Calculated properties

B3LYP-D4/C-PCM predicts that the cleavage of the Si–N bond by aqueous F⁻ in the Si(CH₃)₃-NHSiH₃ cluster model of SiCN (3 further explicit waters, etchant at 1 mol/L, direct path with no adduct) (remark: this method missed its lab check; ωB97M-V's Si-N barriers are far below those from measured etch rates) has a Gibbs free energy increase at 25 °C between the two points that define the ωB97M-V barrier of 122.4 kJ/mol.
B3LYP-D4/C-PCM gives the breaking of the Si-N bond in a cluster model of SiCN, Si(CH₃)(OH)₂-NHSiH₃, on reaction with HF in the aqueous phase (3 further explicit waters, etchant at 1 mol/L, associative path) (remark: this method missed its lab check; ωB97M-V's Si-N barriers are far below those from measured etch rates) a Gibbs free energy increase at 25 °C between the two points that define the ωB97M-V barrier of 51.0 kJ/mol.
B3LYP-D4/C-PCM predicts that the splitting of the silicon model compound SiH₂(OH)-SiH₃ at the Si-Si bond by the F⁻ anion in water (3 further explicit waters, etchant at 1 mol/L, associative path) (remark: this method missed its lab check) has a Gibbs free energy increase at 25 °C between the two points that define the ωB97M-V barrier of 74.5 kJ/mol.
B3LYP-D4/C-PCM gives the aqueous cleavage of the Si-H bond of Si(SiH3)3-H (a cluster model of silicon) by HF (3 further explicit waters, etchant at 1 mol/L, direct path with no adduct) (remark: this method missed its lab check) a Gibbs free energy increase at 25 °C between the two points that define the ωB97M-V barrier of 124.5 kJ/mol.
B3LYP-D4/C-PCM gives hydrolytic Si–O bond scission in water for the SiH₂(OH)–OSiH₃ cluster model of hydrogen silsesquioxane (HSQ) (3 further explicit waters, in pure water, associative path) (remark: this method missed its lab check) a Gibbs free energy increase at 25 °C between the two points that define the ωB97M-V barrier of 90.9 kJ/mol.
B3LYP-D4/C-PCM gives the aqueous cleavage of the Zn-O bond of Zn(OH)(H2O)2-OZn(OH)(H2O)2 (a cluster model of an oxide of In, Ga, Zn or Sn, such as IGZO or ITO) by acid hydrolysis with H3O⁺ (3 further explicit waters, etchant at 1 mol/L, hydrolysis) (remark: this method missed its lab check; a structure keeps a stray imaginary mode; the metal has fewer neighbors than in many solids, so may react far more easily than its film; the metal may hold too few waters; ωB97M-V's barriers on metals are below measured ones; forms with a further bridge, which can be much lower, were left out) a Gibbs free energy increase at 25 °C between the two points that define the ωB97M-V barrier of 32.5 kJ/mol.
B3LYP-D4/C-PCM gives the aqueous cleavage of the As-O bond of As(OH)2-OAs(OH)2 (a cluster model of the native oxide of a III-V compound of As) by OH⁻ (3 further explicit waters, etchant at 1 mol/L, associative path) (remark: this method missed its lab check) a Gibbs free energy increase at 25 °C between the two points that define the ωB97M-V barrier of 65.6 kJ/mol.
B3LYP-D4/C-PCM gives the wet-etch step in which HF in water breaks the Si-C bond of the SiC or SiCO model cluster Si(OH)F₂-CH₂SiH₃ (3 further explicit waters, etchant at 1 mol/L, associative path) (remark: this method missed its lab check) a Gibbs free energy increase at 25 °C between the two points that define the ωB97M-V barrier of 160.0 kJ/mol.
B3LYP-D4/C-PCM gives the reaction of H₃O⁺(aq) with the Ta₂O₅ model cluster TaO(OH)₂-OTaO(OH)₂ that hydrolyzes the Ta–O bond (6 further explicit waters, etchant at 1 mol/L, hydrolysis) (remark: this method missed its lab check; the metal has fewer neighbors than in many solids, so may react far more easily than its film; the metal may hold too few waters; ωB97M-V's barriers on metals are below measured ones; forms with a further bridge, which can be much lower, were left out) a Gibbs free energy increase at 25 °C between the two points that define the ωB97M-V barrier of 85.1 kJ/mol.
B3LYP-D4/C-PCM gives Ta–O bond cleavage in TaO(OH)₂-OTaO(OH)₂ (a cluster model of Ta₂O₅) by HF₂⁻ in aqueous solution (3 further explicit waters, etchant at 1 mol/L, a path on which the metal first binds the new group) (remark: this method missed its lab check; rough, as its top isn't a saddle; the metal has fewer neighbors than in many solids, so may react far more easily than its film; the metal may hold too few waters; ωB97M-V's barriers on metals are below measured ones; forms with a further bridge, which can be much lower, were left out) a Gibbs free energy increase at 25 °C between the two points that define the ωB97M-V barrier of 67.9 kJ/mol.
B3LYP-D4/C-PCM gives aqueous-phase rupture of the Ge–Si linkage in GeH₂(SiH₃)-SiH₃, a cluster mimicking SiGe, by HF₂⁻ in the presence of NH₄⁺ (3 further explicit waters, etchant at 1 mol/L, its parts already together, direct path with no adduct) (remark: this method missed its lab check; ωB97M-V's barriers for Ge and SiGe are far above those from measured etch rates) a Gibbs free energy increase at 25 °C between the two points that define the ωB97M-V barrier of 175.1 kJ/mol.
B3LYP-D4/C-PCM predicts that the aqueous cleavage of the Si-O bond of Si((CH2)3NH2)(OH)2-OSiH3 (a cluster model of a low-k film or a silane's monolayer) by HF2⁻ (3 further explicit waters, etchant at 1 mol/L, associative path) (remark: this method missed its lab check) has a Gibbs free energy increase at 25 °C between the two points that define the ωB97M-V barrier of 61.2 kJ/mol.